Calculations on a neutral Pd-on-P antisite (Pd_P) in Pd₅InP (P4/mmm, No. 123) (supercell size: 28 atoms, reference: pure elements) with PET-OMAD-S (machine-learned potential) yield a defect formation enthalpy ΔH_f of 4.0 eV.